{"compound": "Pbcn Hf0.5Zr0.5O2", "system": "+3% biaxial strain relative to the polar phase's (011) plane, lowest-energy orientation for this phase, one Hf16Zr16O64 SQS cell", "method": "r²SCAN+rVV10", "Q_Bader(Hf), mean [e]": 2.74, "Q_Bader(Zr), mean [e]": 2.71, "Q_Bader(O), mean [e]": -1.36}